Task: estimate the r2SCAN+rVV10 with HSE06 band edges result for Pm-3m NbIr3(111) on R3m MoS2(0001) (remark: this method failed a lab check: a barrier's change between two metals on one substrate).
Answer: n-type Schottky barrier 0.489 eV and p-type Schottky barrier 0.922 eV

Q: What does r2SCAN+rVV10 give for tetragonal Mo3B2(201) deposited on cubic CoO(100) (remark: this method failed a lab check: work of separation)?
A: The W_sep is 2.13 J/m^2.

Task: estimate the DFT (r2SCAN) result for Al on InAlP2(001).
Answer: interface energy per unit area 0.803 J/m^2

Q: What does r2SCAN+rVV10 with HSE06 band edges give for orthorhombic Rh2O3(100) with a CsCl-type NdCd(100) overlayer (remark: this method failed a lab check: a barrier's change between two metals on one substrate; 4f levels left out)?
A: The n-type Schottky barrier is 0.791 eV and the p-type Schottky barrier is 1.77 eV.

Task: estimate the r2SCAN+rVV10 with HSE06 band edges result for Ag(001) on YTaO4(010) (M′-fergusonite structure).
Answer: n-type Schottky barrier 0.974 eV

Q: What does r2SCAN+rVV10 give for trigonal Cs2PtC2(10-10) deposited on pyrochlore La2Zr2O7(110)?
A: The W_sep is 0.605 J/m^2, the shortest distance across the interface is 2.70 Å and the interfacial dipole is -1.69 eV.

Q: What does r2SCAN+rVV10 give for tetragonal Li2CN2(101) deposited on InSe(0001) [P-6m2]?
A: The W_sep is 0.248 J/m^2, the shortest distance across the interface is 2.73 Å and the interfacial dipole is -0.0518 eV.

Task: estimate the DFT (r2SCAN) result for Mn3Co4Al (space group No. 229).
Answer: D_calc 7.80 g/cc, ΔE vs. competing phases 41 meV atom⁻¹, cohesive energy 4.25 eV/atom and total DOS at the Fermi energy 0.51 per eV per atom